DFT results

We ran r²SCAN on W_Zr in tetragonal As2 Pd7 Zr1 (I4/mmm) (site fraction 1/5) and found that its substitution energy is 4.19 eV.

When Y_La in tetragonal Ca1 La2 Pd3 (P4/mmm) (site fraction 1/8) is calculated with GGA-PBEsol, the substitution energy is -0.30 eV.

When Y_Bi (site 2 of 2) in trigonal Bi4 Ge1 Te7 (P-3m1) (site fraction 1/16) is calculated with vdW-DF3-opt2 (remark: doubtful: it includes the strain energy of another functional's geometry), the substitution energy is -2.91 eV.

When Cu_Pt (site 2 of 4) in tetragonal Hf2 Pt9 Zn1 (P4/mmm) (site fraction 1/18) is calculated with r2SCAN+SOC (remark: doubtful: it includes the strain energy of another functional's geometry), the substitution energy is 0.69 eV.

We ran GGA-PBEsol on Pb_In (4-fold site) in orthorhombic Br2 In1 (Pnna) (site fraction 1/16) and found that its substitution energy is 1.12 eV.

We ran GGA-PBEsol on Ni_Rh (14-fold site) in tetragonal As2 Rh5 Y2 (P4/mmm) (site fraction 1/20) and found that its substitution energy is 0.37 eV.

When Hf_Nb in monoclinic Al9 Nb1 Ti1 W1 (Cm) (site fraction 1/5) is calculated with HSE06, the substitution energy is 0.51 eV.

When Bi substituting for Te (site 3 of 5) in Ge7S2Te5 (Cm) (1 in 15) is calculated with r²SCAN, the substitution energy is 1.01 eV.

We ran PET-OMAD-S (machine-learned potential) on Bi_Te (site 2 of 3) in orthorhombic Cd1 Hg3 Te4 (Pmn21) (site fraction 1/16) and found that its substitution energy is 1.11 eV.

We ran r²SCAN on Co_Ge in stannite Cu2HgGeS4 (I-42m) (site fraction 1/5) and found that its substitution energy is 0.46 eV.

We ran TM on Si substituting for O in tetragonal BaO2 (I4/mmm) (1 in 16) (remark: doubtful: it includes the strain energy of another functional's geometry) and found that its substitution energy is 4.28 eV.

When Nb_Ta in cubic Co1 Si1 Ta1 (F-43m) (site fraction 1/8) is calculated with LDA (remark: doubtful: it includes the strain energy of another functional's geometry), the substitution energy is 0.03 eV.

When Al_Sn (next to 1 Ge and 3 Sn) in trigonal Ge7 Sn5 (P3) (site fraction 1/15) is calculated with optB88-vdW (remark: doubtful: it includes the strain energy of another functional's geometry), the substitution energy is -0.09 eV.

We ran HSE06 on Cu substituting for Au in Ba2Pd4AuGe3 (P-4m2) (1 in 4) and found that its substitution energy is 0.31 eV.

When Mo substituting for As in Cu3AsS4 (P-43m) (1 in 4) is calculated with HSE06 (remark: doubtful: a missing or small moment may come from starting with too little spin, or none), the substitution energy is -0.69 eV.

We ran BEEF-vdW on Al_Sn (site 2 of 3) in orthorhombic Ir1 La2 Ni3 Sn4 (C222) (site fraction 1/12) (remark: doubtful: it includes the strain energy of another functional's geometry) and found that its substitution energy is -0.17 eV.